First-principles data

Sr2RuSnO6 [Fm-3m]; LDA; density of states within about 0.2 eV of the Fermi level: 0.457 states/eV per atom; spin polarisation near the Fermi level: -73.62 %; largest spin moment on one atom: 0.988 μB
NbTi2Si6 [C222, orthorhombic], under uniaxial strain of -0.75% in the [010] direction; PBE; density of states within about 0.2 eV of the Fermi level: 0.308 states/eV per atom; energy relative to the unstrained cell: 0.924 meV/atom; uniaxial stress, positive in tension: -2.540 GPa
SrAg2 [Imma, orthorhombic], +2% (001) biaxial strain; PBE; density of states within about 0.2 eV of the Fermi level: 0.386 states/eV per atom; mean in-plane stress, positive in tension: 1.028 GPa
HfZrN2 [P4/mmm, tetragonal], under uniaxial strain of +2% in the [100] direction; PBEsol; density of states within about 0.2 eV of the Fermi level: 0.305 states/eV per atom; mean Fermi velocity: 10.14 10⁵ m/s; energy relative to the unstrained cell: 4.825 meV/atom; uniaxial stress, positive in tension: 6.874 GPa
HfTa2 [Fd-3m, cubic]; r2SCAN; density of states within about 0.2 eV of the Fermi level: 2.209 states/eV per atom
In2AlNSb2 [I-4m2]; SCAN; density of states within about 0.2 eV of the Fermi level: 0.303 states/eV per atom
InGaNAs [P3m1, trigonal]; SCAN; density of states within about 0.2 eV of the Fermi level: 0.299 states/eV per atom; mean Fermi velocity: 4.548 10⁵ m/s
WMoO5 [Amm2], +1.2% biaxial strain in the (001) plane; r2SCAN; density of states within about 0.2 eV of the Fermi level: 0.329 states/eV per atom; energy relative to the unstrained cell: 6.089 meV/atom; mean in-plane stress, positive in tension: 6.195 GPa